At the PBEsol level, Pt3HgIn2 (P4/mmm) (+1.5% biaxial strain in the (001) plane) shows a volume per atom of 17.4 Å^3/atom.
At the PET-OMat-S+D3(BJ) (machine-learned potential) level, CdZnSe2 (P3m1) (-1.2% biaxial strain in the (0001) plane) shows a volume per atom of 25.2 Å^3/atom.